Simulation summary

Crystal	Space group	System	Method	Remark	Result
hexagonal ZrTaAs$_{2}$	P$\bar{6}$m2	-	PBEsol	-	formation energy -0.7 eV per atom
PbCr2O6	P-31m	-	PBEsol	without LO-TO splitting	highest zone-center phonon frequency 638 cm⁻¹
triclinic Hg$_{3}$As$_{2}$Br$_{2}$	P$\bar{1}$	-	r2SCAN+D3(BJ)-ATM+SOC	-	hole mass (harmonic mean over directions) 0.304 m_e
monoclinic cadmium diphosphate	C2/m	-	r2SCAN	-	lowest optical phonon at the zone centre (negative if imaginary) 71.36 cm⁻¹
monoclinic K$_{5}$AuBr$_{4}$	C2/m	-	HSE06	-	theoretical smallest direct gap 3.969 eV
orthorhombic YScAg$_{3}$	Cmcm	-	PBEsol	-	theoretical band gap 0.0 eV
CaGa2P2O7	R32	-	HSE06	-	formation energy -2.1 eV per atom
rhombohedral Li$_{4}$SrAs$_{2}$	R$\bar{3}$m	-	r2SCAN	-	volume 19 Å³ per atom
monoclinic lead niobate	C2/m	-	SOGGA	-	mean electron effective mass 0.92 electron masses
rhombohedral Ba$_{2}$CuO$_{2}$F	R$\bar{3}$m	-	LDA	doubtful	hole mass (harmonic mean over directions) 5.198 m_e
monoclinic BaSrZn$_{2}$In$_{2}$	Cm	-	r2SCAN+SOC	-	density of states within about 0.4 eV of the Fermi level 0.544 states/eV per atom; energy of mixing from BaZnIn and SrZnIn in the C2/m structure 7.941 meV/atom
monoclinic ordered Ga$_{0.5}$Al$_{0.5}$As	Cm	-	r2SCAN	without LO-TO splitting	highest zone-center phonon frequency 372 cm⁻¹
tetragonal Zn$_{3}$TeN$_{4}$	I$\bar{4}$2m	-	HISS	without LO-TO splitting	highest zone-center phonon frequency 763 cm⁻¹
FeCoAl2	Fm-3m	at 15 GPa	LDA	without LO-TO splitting	highest zone-center phonon frequency 417 cm⁻¹
tetragonal V$_{3}$W$_{2}$Al	P4/mmm	-	HISS	-	volume 14 Å³ per atom
Cd2Zn3Te5	I-4m2	-	SOGGA	-	volume 30 Å³ per atom